Simulation summary

1. SrInGe (C2/m): SevenNet-0 (machine-learned potential) bulk modulus K 34 GPa
2. Hg₂Zn₂SeS₃ (#1): r2SCAN harmonic average of the effective mass of holes over crystal directions 0.434 m0
3. GaTlLi₂Se₄ (#82): r²SCAN+D4 (remark: doubtful: it includes the strain energy of another functional's geometry) formation energy -0.9 eV atom⁻¹
4. CuZrHf₂ (#123): rSCAN average DOS within approximately ±0.2 eV of the Fermi level 0.767 states/eV per atom, Fermi-surface average of v_F 2.842 10⁵ m/s